{"formula": "sodium magnesium antimonide NaMgSb", "sg": "P4/nmm, #129", "xc": "evGW0@r2SCAN", "calculated band gap [eV]": 1.88}
{"formula": "ordered CsSrSb0.5As0.5", "sg": "P4mm, #99", "xc": "PBEsol", "volume [Å³ per atom]": 43.1}
{"formula": "CaAuSi3", "sg": "I4mm", "xc": "r2SCAN", "volume [Å³ per atom]": 18.5}
{"formula": "copper molybdenum nitride Cu3MoN4", "sg": "Pmn21, #31", "xc": "r2SCAN", "lowest optical phonon at the zone centre (negative if imaginary) [cm⁻¹]": 87.08}
{"formula": "CdAlSbSe", "sg": "R3m, #160", "case": "(0001) biaxial strain, ε = -3%", "xc": "optB88-vdW", "remark": "without LO-TO splitting", "highest zone-center phonon [cm⁻¹]": 340}
{"formula": "calcium cadmium fluoride CaCd3F8", "sg": "Pm-3m, #221", "xc": "r2SCAN", "density [g/cm³]": 5.575, "mean distance to the nearest neighbour [Å]": 2.338, "lattice constant a [Å]": 5.402, "mean distance from Ca to its 8 nearest neighbours [Å]": 2.343, "mean distance from Cd to its 8 nearest neighbours [Å]": 2.338}
{"formula": "Cu2GaBS4", "sg": "I-4, #82", "case": "+1.5% strain applied along the [100] axis", "xc": "PET-OMAD-S+D3(BJ) (machine-learned potential)", "remark": "without LO-TO splitting", "highest zone-center phonon [cm⁻¹]": 634}
{"formula": "K2CaH3F", "sg": "Immm, #71", "case": "(001) biaxial strain, ε = +0.5%", "xc": "PBEsol", "volume [Å³ per atom]": 19.1}
{"formula": "Ca4La4IrRu", "sg": "I4/mmm", "xc": "r2SCAN", "volume [Å³ per atom]": 36.6}
{"formula": "lithium zinc gallium sulfide LiZn2GaS4", "sg": "I-42m, #121", "case": "at 15 GPa", "xc": "r2SCAN0", "calculated smallest direct gap [eV]": 5.008}
{"formula": "LiTaNb2O8", "sg": "Cm", "xc": "optB86b-vdW", "remark": "doubtful: it includes the strain energy of another functional's geometry", "formation energy [eV per atom]": -2.71}
{"formula": "HfTaGaC", "sg": "P-3m1", "case": "-1% biaxial strain in the (11-20) plane", "xc": "PBEsol", "remark": "without LO-TO splitting", "highest zone-center phonon [cm⁻¹]": 681}
{"formula": "vanadium gallium carbide V2GaC", "sg": "R3m, #160", "xc": "PET-OMat-S (machine-learned potential)", "volume [Å³ per atom]": 12.0}
{"formula": "SbInSe2", "sg": "R-3m", "xc": "PBEsol", "formation energy [eV per atom]": -0.30}
{"formula": "Cd4MnSe2Te3", "sg": "Imm2, #44", "xc": "HISS", "remark": "not the ground state", "volume [Å³ per atom]": 31.8}
{"formula": "gallium aluminum phosphide GaAl5P6", "sg": "P-4m2, #115", "case": "at 1 GPa", "xc": "r2SCAN", "change in volume [%]": -1.075}
{"formula": "skippenite (Bi2Se2Te)", "sg": "R-3m, #166", "xc": "PET-OMat-S+D3(BJ) (machine-learned potential)", "lowest optical phonon at the zone centre (negative if imaginary) [cm⁻¹]": 46.41}
{"formula": "magnesium aluminum selenide MgAl2Se4", "sg": "I-42m, #121", "case": "(001) biaxial strain, ε = +1.5%", "xc": "r2SCAN", "static dielectric constant": 7.5}
{"formula": "Ba-Rh-Sn compound BaRh2Sn", "sg": "R-3m, #166", "case": "-0.75% strain applied along the [0001] axis", "xc": "r2SCAN", "lowest optical phonon at the zone centre (negative if imaginary) [cm⁻¹]": 56.41}
{"formula": "MgSiPAs", "sg": "I212121", "xc": "r2SCAN+D4+SOC", "hole mass (harmonic mean over directions) [m_e]": 0.316}
{"formula": "HfRhCuSn", "sg": "F-43m", "xc": "HISS", "lowest optical phonon at the zone centre (negative if imaginary) [cm⁻¹]": 110.6}
{"formula": "FrCsBr2Cl2", "sg": "P-1", "xc": "PET-MAD-S 1.6 (machine-learned potential)", "volume [Å³ per atom]": 41.3}
{"formula": "ordered In0.4Al0.6P", "sg": "I-4m2, #119", "case": "at 2 GPa", "xc": "PBE0", "calculated smallest direct gap [eV]": 2.773}
{"formula": "In2Al4P3As3", "sg": "P3m1", "case": "-2% biaxial strain in the (0001) plane", "xc": "r2SCAN", "lowest optical phonon at the zone centre (negative if imaginary) [cm⁻¹]": 35.52}